DFT results

Ga4Pd3NiLa2 in P-4m2 / r2SCAN / volume-normalised absorption cross-section of a small spherical particle in water over 400–700 nm: 26 μm²/μm³ / volume-normalised absorption cross-section of a small spherical particle in water over 700–1350 nm: 5.1 μm²/μm³
TbNiGa in Pnma / r2SCAN / volume-normalised absorption cross-section of a small spherical particle in water over 400–700 nm: 18 μm²/μm³ / volume-normalised absorption cross-section of a small spherical particle in water over 700–1350 nm: 5.9 μm²/μm³
Ga2InZr2 in P4/mbm / r2SCAN / volume-normalised absorption cross-section of a small spherical particle in water over 400–700 nm: 11 μm²/μm³ / volume-normalised absorption cross-section of a small spherical particle in water over 700–1350 nm: 4.5 μm²/μm³
Ir12Mg2Si7 in P-6 / r2SCAN / volume-normalised absorption cross-section of a small spherical particle in water over 400–700 nm: 12 μm²/μm³ / volume-normalised absorption cross-section of a small spherical particle in water over 700–1350 nm: 3.8 μm²/μm³
NiCo in Pmma / r2SCAN / volume-normalised absorption cross-section of a small spherical particle in water over 400–700 nm: 11 μm²/μm³ / volume-normalised absorption cross-section of a small spherical particle in water over 700–1350 nm: 3.3 μm²/μm³
Ir3Te2Se4 in C2/m / r2SCAN / volume-normalised absorption cross-section of a small spherical particle in water over 400–700 nm: 8.4 μm²/μm³ / volume-normalised absorption cross-section of a small spherical particle in water over 700–1350 nm: 3.1 μm²/μm³
Re2N in P6_3/mmc / r2SCAN / volume-normalised absorption cross-section of a small spherical particle in water over 400–700 nm: 8.7 μm²/μm³ / volume-normalised absorption cross-section of a small spherical particle in water over 700–1350 nm: 4.9 μm²/μm³
HfAgZn11 in C2/m / r2SCAN / volume-normalised absorption cross-section of a small spherical particle in water over 400–700 nm: 9.8 μm²/μm³ / volume-normalised absorption cross-section of a small spherical particle in water over 700–1350 nm: 4.5 μm²/μm³
CrWTi in I4mm / r2SCAN / volume-normalised absorption cross-section of a small spherical particle in water over 400–700 nm: 9.2 μm²/μm³ / volume-normalised absorption cross-section of a small spherical particle in water over 700–1350 nm: 4.0 μm²/μm³
Mg4Pt2Au3 in C2/m / r2SCAN / volume-normalised absorption cross-section of a small spherical particle in water over 400–700 nm: 22 μm²/μm³ / volume-normalised absorption cross-section of a small spherical particle in water over 700–1350 nm: 3.5 μm²/μm³
Cu4ZrSc2Ge4 in Immm / r2SCAN / volume-normalised absorption cross-section of a small spherical particle in water over 400–700 nm: 11 μm²/μm³ / volume-normalised absorption cross-section of a small spherical particle in water over 700–1350 nm: 5.4 μm²/μm³
AuLaSb2 in I4/mmm / r²SCAN+rVV10 / volume-normalised absorption cross-section of a small spherical particle in water over 400–700 nm: 11 μm²/μm³ / volume-normalised absorption cross-section of a small spherical particle in water over 700–1350 nm: 5.2 μm²/μm³
AuBe5-type Ni5U / r2SCAN / volume-normalised absorption cross-section of a small spherical particle in water over 400–700 nm: 12 μm²/μm³ / volume-normalised absorption cross-section of a small spherical particle in water over 700–1350 nm: 3.2 μm²/μm³
Y8CN3S3 in R-3m / r2SCAN / volume-normalised absorption cross-section of a small spherical particle in water over 400–700 nm: 18 μm²/μm³ / volume-normalised absorption cross-section of a small spherical particle in water over 700–1350 nm: 18 μm²/μm³
AlZn2Cu6 in C2/m / r2SCAN / volume-normalised absorption cross-section of a small spherical particle in water over 400–700 nm: 22 μm²/μm³ / volume-normalised absorption cross-section of a small spherical particle in water over 700–1350 nm: 1.2 μm²/μm³
Al6PdY2Si4 in R-3m / r2SCAN / volume-normalised absorption cross-section of a small spherical particle in water over 400–700 nm: 12 μm²/μm³ / volume-normalised absorption cross-section of a small spherical particle in water over 700–1350 nm: 5.8 μm²/μm³
Zn6Au4Ba in P-6m2 / r2SCAN / volume-normalised absorption cross-section of a small spherical particle in water over 400–700 nm: 18 μm²/μm³ / volume-normalised absorption cross-section of a small spherical particle in water over 700–1350 nm: 2.7 μm²/μm³
In6Pd4La in I-42m / r2SCAN / volume-normalised absorption cross-section of a small spherical particle in water over 400–700 nm: 15 μm²/μm³ / volume-normalised absorption cross-section of a small spherical particle in water over 700–1350 nm: 4.2 μm²/μm³
Sc6SbAs2Se3 in C2/m / r2SCAN / volume-normalised absorption cross-section of a small spherical particle in water over 400–700 nm: 13 μm²/μm³ / volume-normalised absorption cross-section of a small spherical particle in water over 700–1350 nm: 15 μm²/μm³
In3IrRh2Mg3 in P-62m / r2SCAN / volume-normalised absorption cross-section of a small spherical particle in water over 400–700 nm: 19 μm²/μm³ / volume-normalised absorption cross-section of a small spherical particle in water over 700–1350 nm: 6.1 μm²/μm³
ZrHf2Sr3As6 in C2/m / r2SCAN / volume-normalised absorption cross-section of a small spherical particle in water over 400–700 nm: 16 μm²/μm³ / volume-normalised absorption cross-section of a small spherical particle in water over 700–1350 nm: 4.0 μm²/μm³
NiHf6Sb2 in P-62m / r2SCAN / volume-normalised absorption cross-section of a small spherical particle in water over 400–700 nm: 15 μm²/μm³ / volume-normalised absorption cross-section of a small spherical particle in water over 700–1350 nm: 4.5 μm²/μm³
In2Ag in Fm-3m / r2SCAN / volume-normalised absorption cross-section of a small spherical particle in water over 400–700 nm: 6.5 μm²/μm³ / volume-normalised absorption cross-section of a small spherical particle in water over 700–1350 nm: 2.9 μm²/μm³
AuPd3La2Ge4 in P-4m2 / r2SCAN / volume-normalised absorption cross-section of a small spherical particle in water over 400–700 nm: 23 μm²/μm³ / volume-normalised absorption cross-section of a small spherical particle in water over 700–1350 nm: 7.0 μm²/μm³